HSE06-D3(BJ) on r2SCAN+rVV10 geometries gives one Se atom on free-standing monolayer h-BN with a divacancy (remark: r2SCAN+rVV10 missed the one such barrier measured; bonds of the sheet break open; only between two bound sites, not for getting free; leaving the opening costs more; partly strain, at r2SCAN+rVV10's lattice constant) a penetration barrier through the sheet from the landing site of 0.37 eV.